DFT results

formula & case & method & remark & highest occupied level of the slab (before the step, relative to vacuum) [eV] & lowest unoccupied level of the slab (before the step, relative to vacuum) [eV] \\
\hline
bare siloxane-terminated α-quartz SiO$_2$(0001) & reaction SiH(NMe2)3 → SiH(NMe2)2* + NMe2* (dissociative adsorption), 1.44 nm² supercell & r2SCAN+rVV10 & one edge is a state of the slab's back & -8.78 & -2.26 \\